- TiCo2Sn2 (P-3m1): r2SCAN ρ_calc 8.26 g cm⁻³, cohesive energy E_c 4.27 eV per atom, DOS at E_F 0.079 per eV per atom
- BiSbCl6 (P21): r2SCAN+D4 ρ_calc 4.06 g cm⁻³, formation energy with respect to competing phases 11 meV atom⁻¹
- KBiTi2O6 (P4/mmm): r2SCAN+U ρ_calc 6.16 g cm⁻³, formation energy with respect to competing phases 43 meV atom⁻¹; vs lab value: K0.5Bi0.5TiO3 (alloy, tetragonal, P4mm): density 5.77 g/cm³ (ceramic, 298 K, X-ray density, powder XRD Rietveld)
- Cs2TlBiSb2 (R3m): r2SCAN+rVV10 ρ_calc 6.61 g cm⁻³, formation energy with respect to competing phases 12 meV atom⁻¹, cohesive energy E_c 2.42 eV per atom, DOS at E_F 0.24 per eV per atom
- BaLaMn2O6 (R-3): r2SCAN ρ_calc 6.39 g cm⁻³, formation energy with respect to competing phases 27 meV atom⁻¹, cohesive energy E_c 5.74 eV per atom
- mercurous nitrate (HgNO3) (C2/m): r2SCAN+D4 ρ_calc 5.61 g cm⁻³
- PrMg3Zn4 (Im-3m): r2SCAN ρ_calc 4.90 g cm⁻³, DOS at E_F 0.608 per eV per atom
- Nb4SnB4 (Immm): PBE ρ_calc 7.61 g cm⁻³, formation energy with respect to competing phases 160 meV atom⁻¹, cohesive energy E_c 6.79 eV per atom, DOS at E_F 0.48 per eV per atom
- Mn2CrCl6 (C2/m): r2SCAN+U ρ_calc 2.87 g cm⁻³, formation energy with respect to competing phases 12 meV atom⁻¹
- KAl(CO3)2 (P-3m1): r2SCAN+rVV10 ρ_calc 2.29 g cm⁻³, formation energy with respect to competing phases 120 meV atom⁻¹, cohesive energy E_c 5.73 eV per atom
- BaPd2Ge2 (I4/mmm): r2SCAN ρ_calc 7.38 g cm⁻³, cohesive energy E_c 4.29 eV per atom, DOS at E_F 0.547 per eV per atom
- Nb2MoAu2 (I4/mmm): r2SCAN ρ_calc 13.09 g cm⁻³, formation energy with respect to competing phases -37 meV atom⁻¹, cohesive energy E_c 5.25 eV per atom, DOS at E_F 0.53 per eV per atom
- trirutile iron tellurate: PBE ρ_calc 5.57 g cm⁻³, formation energy with respect to competing phases 45 meV atom⁻¹, cohesive energy E_c 4.53 eV per atom
- NaTaF4 (P21/c): r2SCAN+rVV10 ρ_calc 5.67 g cm⁻³, formation energy with respect to competing phases 338 meV atom⁻¹, cohesive energy E_c 5.04 eV per atom
- ThN2Br2 (Immm): rev-vdW-DF2 ρ_calc 5.58 g cm⁻³, formation energy with respect to competing phases 377 meV atom⁻¹
- UAu2Si2 (I4/mmm): PBE ρ_calc 12.28 g cm⁻³, formation energy with respect to competing phases 17 meV atom⁻¹, cohesive energy E_c 4.55 eV per atom, DOS at E_F 1.28 per eV per atom
- La2SiO4Se (P2/c): PBE ρ_calc 5.44 g cm⁻³, formation energy with respect to competing phases 20 meV atom⁻¹, cohesive energy E_c 6.53 eV per atom; vs lab value: La2SiO4Se (orthorhombic, Pbcm): density 5.813 g/cm³ (single crystal, 111 K, calculated from X-ray cell)
- Li4HgS3 (P4/mmm): r2SCAN ρ_calc 3.12 g cm⁻³, formation energy with respect to competing phases 30 meV atom⁻¹, cohesive energy E_c 3.12 eV per atom
- YCo2As2 (I4/mmm): PBE ρ_calc 7.42 g cm⁻³, cohesive energy E_c 4.74 eV per atom, DOS at E_F 0.41 per eV per atom
- BaIr2GeAs (I4mm): r2SCAN ρ_calc 10.23 g cm⁻³, formation energy with respect to competing phases -15 meV atom⁻¹, cohesive energy E_c 5.35 eV per atom, DOS at E_F 0.40 per eV per atom
- chalcopyrite silver indium telluride: r2SCAN ρ_calc 5.82 g cm⁻³, formation energy with respect to competing phases -45 meV atom⁻¹; vs lab value: density 6.12 g/cm³ (chalcopyrite, X-ray)
- elpasolite Rb2KGaF6 (Fm-3m): r2SCAN ρ_calc 3.85 g cm⁻³, formation energy with respect to competing phases -17 meV atom⁻¹, cohesive energy E_c 4.11 eV per atom
- RbNaO (P4/nmm): r2SCAN ρ_calc 3.88 g cm⁻³, formation energy with respect to competing phases -6 meV atom⁻¹, cohesive energy E_c 2.77 eV per atom
- ZnCoMnTe3 (Imm2): r2SCAN ρ_calc 5.41 g cm⁻³, formation energy with respect to competing phases 55 meV atom⁻¹, cohesive energy E_c 3.08 eV per atom
- LiCaGaF6 (P-31c): PBE ρ_calc 3.36 g cm⁻³, formation energy with respect to competing phases -18 meV atom⁻¹, cohesive energy E_c 4.62 eV per atom
- MgMnTe2 (Imm2): r2SCAN+rVV10 ρ_calc 5.52 g cm⁻³, formation energy with respect to competing phases 28 meV atom⁻¹, cohesive energy E_c 3.34 eV per atom
- sodium lutetium sulfide (NaLuS2) (I41/amd): r2SCAN ρ_calc 5.16 g cm⁻³, cohesive energy E_c 4.88 eV per atom
- skutterudite iridium triphosphide: r2SCAN ρ_calc 7.28 g cm⁻³, formation energy with respect to competing phases -125 meV atom⁻¹, cohesive energy E_c 5.07 eV per atom; vs lab value: density 7.36 g/cm³ (skutterudite, 298 K, X-ray density)
- Li5BO4 (Pbca): r2SCAN+rVV10 ρ_calc 2.32 g cm⁻³, formation energy with respect to competing phases 52 meV atom⁻¹, cohesive energy E_c 4.84 eV per atom
- Hg2Ge2B4O11 (P1): PBE ρ_calc 2.76 g cm⁻³, cohesive energy E_c 5.33 eV per atom
- LiBaBi (Pnma): r2SCAN+rVV10 ρ_calc 6.12 g cm⁻³, formation energy with respect to competing phases -68 meV atom⁻¹, cohesive energy E_c 3.16 eV per atom
- PbAu2Br4 (P-1): r2SCAN+rVV10 ρ_calc 6.89 g cm⁻³, formation energy with respect to competing phases 39 meV atom⁻¹, cohesive energy E_c 2.86 eV per atom